Calculations on Na2BiSbO6 [R3] with PBE yield a volume of 14.4 Å3/atom. Calculations on a 2D slab of tungsten disulfide (WS2) (+0.5% biaxial strain in its plane) with GFN1-xTB (tight binding) yield an E_strained − E_unstrained of 0.639 meV atom⁻¹ and an avg. in-plane σ2D (tension > 0) of 0.682 N/m. With LDA, we obtain for the hafnium platinum selenide HfPtSe4 [P-3m1] a density of states within about 0.2 eV of the Fermi energy of 0.158 states/eV per atom. With r²SCAN, we obtain for Nb2CO [P-6m2] a density of states within about 0.2 eV of the Fermi energy of 0.100 states/eV per atom.